DFT results

## La2MnCoSn2 (No. 115)
GGA-PBE results
electronic density of states near the Fermi level (within about 0.4 eV): 1.076 states/eV per atom
spin polarization around the Fermi energy: -24.66 %
largest single-site spin moment (m_max): 3.482 Bohr magnetons

## Li2AgSn (No. 216), Au_Ag center, 1/8 substitution
r²SCAN results
electronic density of states near the Fermi level (within about 0.4 eV): 0.250 states/eV per atom

## Ni6InSnBiSb (No. 25)
r²SCAN results
electronic density of states near the Fermi level (within about 0.4 eV): 0.500 states/eV per atom

## AgAuCu3Al5 (No. 8)
GGA-PBE results
electronic density of states near the Fermi level (within about 0.4 eV): 0.229 states/eV per atom
alloy formation enthalpy from the C2/m parent compounds Au2Cu3Al5 and Ag2Cu3Al5: -0.670 meV atom⁻¹

## Nb2GaC (No. 194)
LDA results
electronic density of states near the Fermi level (within about 0.4 eV): 0.385 states/eV per atom

## 1T-TiSe2, In_Ti center, 1/9 substitution
optB88-vdW results
electronic density of states near the Fermi level (within about 0.4 eV): 0.330 states/eV per atom

## NbMoSSe3 (No. 156), P_S center, 1/4 substitution
r²SCAN results
electronic density of states near the Fermi level (within about 0.4 eV): 0.326 states/eV per atom

## TiMoCN (No. 156), F_C center (site 2 of 2), 1/8 substitution
GGA-PBEsol results
electronic density of states near the Fermi level (within about 0.4 eV): 0.482 states/eV per atom

## Ba4Mg2In2Si3Ge (No. 42)
LDA results
electronic density of states near the Fermi level (within about 0.4 eV): 0.482 states/eV per atom

## Ti2SiGe (C2/m)
GGA-PBEsol results
electronic density of states near the Fermi level (within about 0.4 eV): 0.630 states/eV per atom

## TaW2Ru9 (No. 164)
GGA-PBE results
electronic density of states near the Fermi level (within about 0.4 eV): 0.941 states/eV per atom

## Hf4CN3 (Pm-3m), neutral Hf vacancy (next to 6 N), 32-atom cell
GGA-PBEsol results
electronic density of states near the Fermi level (within about 0.4 eV): 0.215 states/eV per atom

## CoNi2Fe3 (No. 156), Pt_Ni center (next to 2 Co, 9 Fe and 3 Ni), 16.7% Pt doping
GGA-PBEsol results
electronic density of states near the Fermi level (within about 0.4 eV): 0.942 states/eV per atom
spin polarization around the Fermi energy: -48.88 %
total magnetization of the cell: 32.12 Bohr magnetons
largest single-site spin moment (m_max): 2.660 Bohr magnetons

## AlCu (No. 166), neutral V_Cu center, 32-atom simulation cell
GGA-PBEsol results
remark: doubtful: the k-mesh, or the interpolation on it, may be too coarse
electronic density of states near the Fermi level (within about 0.4 eV): 0.321 states/eV per atom

## MoSiC2 (No. 156), Nb_Mo center, 5.56% Nb doping
r²SCAN results
electronic density of states near the Fermi level (within about 0.4 eV): 0.307 states/eV per atom

## SnSi7C6Ge2 (No. 6), neutral Sn_Si center (site 7 of 7), 32-atom simulation cell
r²SCAN+D3(BJ)-ATM results
electronic density of states near the Fermi level (within about 0.4 eV): 0.094 states/eV per atom

## WSiC2 (No. 186), Ga_Si center, 25% Ga doping
GGA-PBE results
electronic density of states near the Fermi level (within about 0.4 eV): 0.424 states/eV per atom

## Li15Si4 (I-43d), neutral Si vacancy, 38-atom cell
PBE+D4 results
electronic density of states near the Fermi level (within about 0.4 eV): 0.191 states/eV per atom

## TaWMo2S8 (No. 25), neutral W_S center (next to 1 Mo and 2 W), 24-atom simulation cell
r²SCAN results
electronic density of states near the Fermi level (within about 0.4 eV): 0.210 states/eV per atom

## HfMoN2 (No. 187)
GGA-PBEsol results
electronic density of states near the Fermi level (within about 0.4 eV): 0.424 states/eV per atom

## ZrTa2C3 (No. 164), Hf_Zr center, 1/4 substitution
GGA-PBEsol results
electronic density of states near the Fermi level (within about 0.4 eV): 0.292 states/eV per atom

## NbMoW2S3Se5 (No. 6)
PBE+D3(BJ) results
electronic density of states near the Fermi level (within about 0.4 eV): 0.248 states/eV per atom
alloy formation enthalpy from the Pm parent compounds NbW3S3Se5 and NbMo3S3Se5: -1.220 meV atom⁻¹

## RhAl3 (No. 221), Ni_Rh center, 1/8 substitution
GGA-PBEsol results
electronic density of states near the Fermi level (within about 0.4 eV): 0.343 states/eV per atom

## SiC (No. 139), neutral V_C center, biaxial ε_∥ = +2% on (001), 32 atoms/cell
GGA-PBEsol results
electronic density of states near the Fermi level (within about 0.4 eV): 0.114 states/eV per atom